Q: What does LAK on r2SCAN geometries give for an O atom (bonded to 1 In, 1 Ga and 2 Zn; 2.67 Å from the defect) at an O vacancy holding one H (charge +1; as H on metal; the missing O was bonded to 2 In and 1 Ga; nearest metals In at 2.1 Å, In at 2.4 Å, Zn at 2.6 Å, Ga at 2.7 Å and Zn at 3.1 Å) in In-Ga-Zn oxide (amorphous, 2:1:1 metal atomic ratio) (remark: such values missed their lab check; a learned potential made the glass; the sign means little, as η is near 1)?
A: The ¹⁷O quadrupolar coupling constant C_Q is -0.68 MHz.

Q: What does HSE06 on r2SCAN geometries give for an O atom (bonded to 4 In; 3.59 Å from the defect) at interstitial H (charge -1; as a hydroxyl; nearest metals In at 2.7 Å, In at 2.7 Å, In at 2.7 Å, In at 2.8 Å and In at 2.9 Å) in In-Ga-O in the amorphous phase (In:Ga at. ratio 3:1) (remark: such values missed their lab check; a learned potential made the glass; it may ionize in a larger cell; metals trap two of the electrons, and in HSE06 such forms are almost never as stable as charge +1)?
A: The ¹⁷O quadrupolar coupling constant C_Q is 4.83 MHz.

Task: estimate the r²SCAN result for an O atom (bonded to 1 Ga and 2 Zn; 3.89 Å from the defect) at interstitial H (charge +1; as a hydroxyl; nearest metals Zn at 2.3 Å, Ga at 2.5 Å, Zn at 2.5 Å, In at 2.6 Å and Zn at 2.9 Å) in In-Ga-Zn oxide (amorphous, 1:1:4 metal atomic ratio) (remark: such values missed their lab check; a learned potential made the glass; includes a lasting rearrangement of the glass; the sign means little, as η is near 1).
Answer: ¹⁷O quadrupolar coupling constant C_Q -3.30 MHz and ηQ 0.92

Q: What does LAK on r2SCAN geometries give for an O atom (bonded to 1 In and 2 Zn; 3.10 Å from the defect) at an O vacancy (charge +2; the missing O was bonded to 1 In, 2 Ga and 1 Zn; nearest metals In at 2.4 Å, Ga at 2.5 Å, Zn at 2.5 Å, Ga at 2.7 Å and Ga at 3.3 Å) in low-density non-crystalline InGaZnO4 (mass density 5.53 g/cm³) (remark: such values missed their lab check; a learned potential made the glass)?
A: The ¹⁷O quadrupolar coupling constant C_Q is 5.12 MHz.